Computed values

compound, space group, system, theory, smallest tungsten–tungsten separation at maximum stress between atoms that were neighbours at zero strain [Å], d_max(W–W) at peak stress over the neighbour pairs of the undeformed lattice [Å]
cubic W, "Im3̄m, #229", "under (112)[1̄1̄1] shear, all other stress components relaxed", r2SCAN, 2.66, 3.46